Ni5Fe2V (space group I4/mmm, No. 139)
functional: PBEsol+DMFT
largest lasting moment of a d shell in the paramagnet: 1.813 μB
largest instantaneous moment of a d shell: 2.330 μB

SnZrBr6 (space group C2/m)
functional: r2SCAN+D3(BJ)
bulk modulus: 18 GPa

Pt7Mn (space group I4/mmm, No. 139), under uniaxial strain of +1.5% in the [001] direction
functional: SOGGA11
net magnetic moment: 0.00 μB per atom

BAl3P3As (space group P3m1, No. 156)
functional: PBEsol
hole mass (harmonic mean over directions): 0.333 m_e
shear modulus (Hill average): 46.28 GPa
Young's modulus (Hill average): 118.5 GPa
elastic constant C11: 147.2 GPa
elastic constant C12: 55.94 GPa